{"formula": "amorphous Sn0.67Zn0.26W0.07O1.81", "xc": "r2SCAN+rVV10", "remark": "a learned potential made the glass; this method failed its lab check; its conductivities tend to be low", "κ_AF at 100 K [W/mK]": 0.419, "κ_AF at 150 K [W/mK]": 0.552, "κ_AF at 200 K [W/mK]": 0.643, "κ_AF at 250 K [W/mK]": 0.706, "κ_AF at 400 K [W/mK]": 0.805, "κ_AF at 500 K [W/mK]": 0.835}
{"formula": "amorphous Ge2Sb2Se5", "xc": "r2SCAN+rVV10", "remark": "a learned potential made the glass; this method failed its lab check; its conductivities tend to be low", "κ_AF at 600 K [W/mK]": 0.166}